First-principles data

TiAgZnSn (P4mm, No. 99) by LAK -> density of states within about 0.2 eV of the Fermi level 0.516 states/eV per atom, mean Fermi velocity 3.653 10⁵ m/s
cubic magnesium dioxide, -1.5% [001] uniaxial strain by PBEsol -> energy relative to the unstrained cell 1.499 meV/atom, uniaxial stress, positive in tension -3.415 GPa
Mg4Au3Ga (P4/mmm) by PBEsol -> calculated band gap 0.00 eV
PdNiSb (F-43m) by r2SCAN -> volume 17.1 Å³ per atom
CaInGeH (P3m1, No. 156) by PBEsol (remark: doubtful) -> mean electronic relative permittivity 17.47, long-wavelength refractive index (mean over directions) 4.180
Zr₂V₃Al (R3̄m, No. 166) by PBEsol -> volume 16.4 Å³ per atom
lutetium orthoniobate (LuNbO₄) (P4/nbm, No. 125) by HSE06+BSE (remark: doubtful) -> binding energy of the lowest direct exciton 0.984 eV, refractive index at 589 nm with excitons 2.209
cadmium monosulfide (CdS) (P4₂/mnm, No. 136), -2.4% [110] uniaxial strain by HSE06 -> calculated smallest direct gap 1.962 eV; vs experiment: unstrained CdS (greenockite, P63mc): band gap 2.4 eV
hexagonal Mn₃Ge (P6₃/mmc, No. 194), ε = -2.25% along [0001], all other strain components zero by PBEsol+DMFT -> largest lasting moment of a d shell in the paramagnet 2.955 μB, largest instantaneous moment of a d shell 3.283 μB
Ga₄Al₄NAs₇ (R3m, No. 160) by r2SCAN -> volume 21.3 Å³ per atom
ScAu₂Si₂ (I4/mmm, No. 139) by optPBE-vdW -> volume 18.2 Å³ per atom
TiPd₇ (I4/mmm, No. 139) by GFN1-xTB (tight binding) -> volume 15.4 Å³ per atom